Simulation summary

## GaN(0001), with three Cl for every four top Ga atoms, etch step *GaCl + HF(g) → *GaCl-F + H (on 1 N) (HF splitting its H-F bond), at a site where one Ga atom starts bonded to N at 1.94, N at 1.95, N at 1.97, Cl at 2.17 Å, 1.05 nm² cell
rev-vdW-DF2//r2SCAN+rVV10 results
remark: not checked against measurements; a barrierless path may exist; a higher saddle may lie on the way; the polar slab has an unscreened field; the saddle covers only a later part of the step; the saddle covers only part of the step
reverse reaction barrier: 0.54 eV

## (0001) face of alpha-quartz SiO2 bearing 9.7 fluorine atoms per square nanometer, etch step (*O)2SiF2 + HF(g) + NH3(g) → (*O)SiF3 + *OH + NH3(g) (HF breaking the Si-O back bond, with NH3 as the proton's relay), periodic slab with a lateral area of 1.44 nm²
rev-vdW-DF2//r2SCAN+rVV10 results
remark: r2SCAN+rVV10 missed its lab check on barriers; a barrierless path may exist; a higher saddle may lie on the way; the saddle covers only a later part of the step; the saddle covers only part of the step
reverse barrier from the adsorbed products: 0.06 eV